Crystal & Symmetry & Method & Mean bond length between the B site and its 4 nearest neighbours [angstrom] \\
\hline
In2BP2As & Cm & HSE & 2.097 \\